*NH3 → *NH2 + *H on Rh(111) predosed with oxygen to 11.9 atoms nm⁻², 1.01 nm² cell
functional: r2SCAN+rVV10//rev-vdW-DF2
remark: the same calculation in rev-vdW-DF2 missed its lab check on clean surfaces' barriers; the slab's lower magnetic state isn't used
forward barrier E_a,fwd, referenced to the adsorbed reactant: 2.21 eV
reverse activation barrier from the separately adsorbed products: 0.73 eV
apparent activation barrier, referenced to the gas-phase reactant: 0.53 eV
transition-state destabilisation relative to the clean surface, both energies referenced to the gas (positive = less stable): 0.41 eV